Calculations on Ta2NbWC3 (R3m) with r2SCAN+SOC yield a density of states within about 0.2 eV of the Fermi energy of 0.339 states/eV per atom.

With LDA, we obtain for FeGa2Al6 (P-62m) a density of states within about 0.2 eV of the Fermi energy of 0.331 states/eV per atom, a spin polarization near the Fermi level of 3.04 % and a maximum atom-resolved spin moment of 0.275 μB.

With r2SCAN+SOC, we obtain for Sc2PBi (P63/mmc) a density of states within about 0.2 eV of the Fermi energy of 0.455 states/eV per atom.

Calculations on the (001) HfTi4C2N3 surface (C2/m) (14.5 Å thick film) with HSE06 yield a density of states within about 0.2 eV of the Fermi energy of 0.236 states/eV per atom.

Calculations on CoAg3Zn4 (P4/mmm) with HISS yield a density of states within about 0.2 eV of the Fermi energy of 0.214 states/eV per atom.

With LDA (VWN), we obtain for the (10-11) surface of AuAg (P-3m1) (9.6 Å film) a density of states within about 0.2 eV of the Fermi energy of 0.289 states/eV per atom.

With r2SCAN+SOC, we obtain for the (100) TiPt5 surface (Cmmm) (9.7 Å thick film) a density of states within about 0.2 eV of the Fermi energy of 0.783 states/eV per atom.

With r2SCAN+SOC, we obtain for Au2AgZn (R-3m) a density of states within about 0.2 eV of the Fermi energy of 0.247 states/eV per atom and an average Fermi velocity of 11.78 10⁵ m/s.

Calculations on the (100) NbW4Mo surface (Cmm2) (9.5 Å thick film) with PBEsol yield a density of states within about 0.2 eV of the Fermi energy of 0.815 states/eV per atom.

With HSE06, we obtain for the (100) Zr4PtCu surface (I422) (6.6 Å thick film) a density of states within about 0.2 eV of the Fermi energy of 0.978 states/eV per atom.

With HISS, we obtain for the (100) Ta4Rh5 surface (I4/mmm) (16.8 Å thick film) a density of states within about 0.2 eV of the Fermi energy of 0.540 states/eV per atom.

With r2SCAN+SOC, we obtain for Y4AuCu2Zn (R-3m) a density of states within about 0.2 eV of the Fermi energy of 0.602 states/eV per atom.

With r2SCAN+SOC, we obtain for the (11-20) surface of SrMgZn2Ge2 (P-3m1) (10.7 Å film) a density of states within about 0.2 eV of the Fermi energy of 0.104 states/eV per atom.

Calculations on the (101) CrIr surface (P4/mmm) (10.7 Å thick film) with LDA (VWN) yield a density of states within about 0.2 eV of the Fermi energy of 1.187 states/eV per atom and a maximum atom-resolved spin moment of 0.003 μB.

Calculations on Mg4Pt3 (R-3m) with PBEsol yield a density of states within about 0.2 eV of the Fermi energy of 0.322 states/eV per atom, a G_H of 39.05 GPa, a Young's modulus (Voigt–Reuss–Hill average) of 103.8 GPa, a C11 of 163.6 GPa, a C12 of 85.78 GPa and a C13 of 65.82 GPa.

Calculations on the (110) surface of RuIrCuAl (P4mm) (8.1 Å film) with r2SCAN+D3(BJ) yield a density of states within about 0.2 eV of the Fermi energy of 0.744 states/eV per atom.

Calculations on BaMnP (P4/nmm) with r²SCAN yield a density of states within about 0.2 eV of the Fermi energy of 0.551 states/eV per atom, a spin polarization near the Fermi level of -32.04 % and a maximum atom-resolved spin moment of 2.038 μB.

With r2SCAN+D3(BJ)-ATM, we obtain for the (100) Ti2NbCN2 surface (I4mm) (9.1 Å thick film) a density of states within about 0.2 eV of the Fermi energy of 0.402 states/eV per atom.

Calculations on the (100) surface of Y2ScAu (Imm2) (7.1 Å film) with PBEsol yield a density of states within about 0.2 eV of the Fermi energy of 1.086 states/eV per atom.

Calculations on the (110) surface of Hf2MoPd (P4/mmm) (9.3 Å film) with PBEsol yield a density of states within about 0.2 eV of the Fermi energy of 1.070 states/eV per atom.

With PBEsol, we obtain for the (100) surface of La4CoBi2 (I4/mmm) (7.4 Å film) a density of states within about 0.2 eV of the Fermi energy of 1.088 states/eV per atom.

Calculations on the (100) Sn5As4P surface (I4/mmm) (8.0 Å thick film) with LDA (remark: doubtful) yield a density of states within about 0.2 eV of the Fermi energy of 0.514 states/eV per atom.

With r2SCAN+D3(BJ), we obtain for the (010) V3Cu surface (Cmmm) (5.8 Å thick film) a density of states within about 0.2 eV of the Fermi energy of 1.004 states/eV per atom.

Calculations on the (101) Ti5AlPb2 surface (I4/mcm) (9.3 Å thick film) with r2SCAN+SOC yield a density of states within about 0.2 eV of the Fermi energy of 1.216 states/eV per atom.